DFT results

AgAuBaSn2 (I-4m2, #119) / r2SCAN / mass per unit volume 8.42 g/cm³
Hf3Ni2Zn9 (Immm) / r2SCAN / absorption cross section per particle volume (C_abs/V) for a small sphere immersed in water, 400 to 700 nm 18 μm²/μm³ / absorption cross section per particle volume (C_abs/V) for a small sphere immersed in water, 700 to 1350 nm 4.8 μm²/μm³